Simulation summary

1. surface reaction BOC(CH3)(CHC(CH3)(O))(ads) → acac(ads) + B(ads) on Ir(100), acac: acetylacetonate: harmonic transition-state theory on optB88-vdW//rev-vdW-DF2 (remark: the same calculation in rev-vdW-DF2 missed its lab check on barriers; the barrier may be too low, as DFT didn't follow the whole path) decadic logarithm of the forward rate coefficient in s⁻¹ at 200 °C 1.1, decadic logarithm of the forward rate coefficient in s⁻¹ at 300 °C 3.3, decadic logarithm of the forward rate coefficient in s⁻¹ at 400 °C 4.8, base-10 logarithm of the per-site reverse rate constant in s⁻¹ at 300 °C and unit coverages 5.0
2. reaction Ru(C6H6)(chd)* → Ru(C6H6)* + chd* on Ru(10-15) precovered with 1.2 chd per nm², 1.69 nm² cell, chd: 1,3-cyclohexadiene: harmonic transition-state theory on optB88-vdW//rev-vdW-DF2 (remark: the same calculation in rev-vdW-DF2 missed its lab check on clean surfaces' barriers; an adsorbate's ring lies on the surface, and has nearly left its metal; DFT didn't follow the whole path; may be too fast, as any rise to the separated fragments isn't counted) decadic logarithm of the forward rate coefficient in s⁻¹ at 200 °C 11.5, decadic logarithm of the forward rate coefficient in s⁻¹ at 300 °C 11.7, decadic logarithm of the forward rate coefficient in s⁻¹ at 400 °C 11.8
3. CH3CH2OH* → CH2CH2OH* + H* on Mo(110) precovered with 2.9 (CH3)3CN/nm², 1.75 nm² cell: harmonic transition-state theory on RPBE//rev-vdW-DF2 (remark: the reactant is unbound in this method, so this means little) decadic logarithm of the forward rate coefficient in s⁻¹ at 200 °C -1.5, decadic logarithm of the forward rate coefficient in s⁻¹ at 300 °C 0.8, decadic logarithm of the forward rate coefficient in s⁻¹ at 400 °C 2.4
4. the reaction SiF2I* → SiF2* + I* on Co/Si-terminated CoSi2(110): harmonic transition-state theory on rev-vdW-DF2 (remark: this method missed its lab check on barriers) decadic logarithm of the forward rate coefficient in s⁻¹ at 200 °C 12.0, decadic logarithm of the forward rate coefficient in s⁻¹ at 300 °C 12.2, decadic logarithm of the forward rate coefficient in s⁻¹ at 400 °C 12.3, base-10 logarithm of the per-site reverse rate constant in s⁻¹ at 300 °C and unit coverages 12.4
5. reaction Rh(C2H4)2(Cp)* → Rh(C2H4)2* + (Cp)* on Rh(211) precovered with 11.2 H per nm², 1.78 nm² cell: harmonic transition-state theory on rev-vdW-DF2 (remark: this method missed its lab check on clean surfaces' barriers; an adsorbate's ring lies on the surface, and has nearly left its metal; an adsorbed state may be short-lived; no saddle, as the path falls straight to the products; may be too fast, as any rise to the separated fragments isn't counted) decadic logarithm of the forward rate coefficient in s⁻¹ at 200 °C 11.8, decadic logarithm of the forward rate coefficient in s⁻¹ at 300 °C 12.1, decadic logarithm of the forward rate coefficient in s⁻¹ at 400 °C 12.3
6. decomposition of adsorbed PH3 to adsorbed PH2 and adsorbed H on the silicon-terminated (10-11) face of hexagonal MoSi2: harmonic transition-state theory on r2SCAN+rVV10//rev-vdW-DF2 (remark: the same calculation in rev-vdW-DF2 missed its lab check on barriers) decadic logarithm of the forward rate coefficient in s⁻¹ at 200 °C 8.4, decadic logarithm of the forward rate coefficient in s⁻¹ at 300 °C 9.1, decadic logarithm of the forward rate coefficient in s⁻¹ at 400 °C 9.7, log₁₀ of the surface reaction probability per collision from the gas phase at 300 °C 0.0
7. surface Al(CH3)3 splitting into Al(CH3)2 and CH3, all adsorbed, on Al/Co-terminated CoAl(110) precovered with 6.6 CH3 per nm², 0.91 nm² cell: harmonic transition-state theory on rev-vdW-DF2 (remark: this method missed its lab check on clean surfaces' barriers; the layer rearranges into a higher form than its reference, and a lower one may exist; only an estimate, as no saddle converged; DFT didn't follow the whole path) decadic logarithm of the forward rate coefficient in s⁻¹ at 200 °C -8.5, decadic logarithm of the forward rate coefficient in s⁻¹ at 300 °C -5.3, decadic logarithm of the forward rate coefficient in s⁻¹ at 400 °C -3.1, log10 of the unblocked reaction probability per gas-surface encounter at 300 °C (no blocking by the layer) -17.8